DFT results

Crystal & Symmetry & System & Method & Remark & A(¹¹⁹Sn) principal value (smallest in magnitude) [MHz] & ¹¹⁹Sn HFC tensor principal value (second largest in magnitude) [MHz] & tin-119 hyperfine tensor eigenvalue with the largest absolute value [MHz] \\
\hline
rutile SnO2 & P42/mnm & Ca on Sn's site, charge 0, spin 1, about C2v symmetry, nucleus: Sn with 6 O at 1.99 to 2.08 Å, 4.78 Å from the atom with the most spin, mean of 2 alike & hybrid DFT (HSE06) & the isotropic part lacks core polarization & 6.07 & 6.21 & 6.44 \\